DFT results

PET-OMAD-S (machine-learned potential) gives tetragonal Ga4 Pd1 Sc5 [P4/mmm, #123] a mean atomic volume of 18.0 Å^3/atom. HSE06 gives orthorhombic Ag1 O3 Pd1 [Cmmm, #65] a density of states within about 0.4 eV of the Fermi energy of 0.283 states/eV per atom. r²SCAN+D3(BJ) predicts that V_Hg (q = 0) in monoclinic Cd1 Hg2 S3 [C2, #5] (24 atoms per supercell) has a mean outward relaxation of the nearest neighbours around the defect of 0.424 Å and a maximum atomic displacement in the host lattice of 0.960 Å. PET-OMAD-S (machine-learned potential) predicts that the (110) surface of YScAgZn [F-43m] (7.3 Å film) has a surface formation energy of 1.10 J/m2. MACE-MPA-0 (machine-learned potential) gives hexagonal Cd1 Mg1 Se3 Zn1 [P63mc, #186] a mean atomic volume of 27.1 Å^3/atom. r²SCAN+SOC gives Nb_Ti in Ti2GaN MAX phase (1-in-16 replacement) an energy of substitution of 1.00 eV. HSE06 predicts that trigonal ordered Pb2CdSe2.5Te0.5 [P-3m1, #164] has a calculated E_g^dir of 0.897 eV. HSE06 predicts that cubic Co4 Ir1 Ta1 [F-43m, #216] has a maximum site-projected spin moment of 2.163 μB.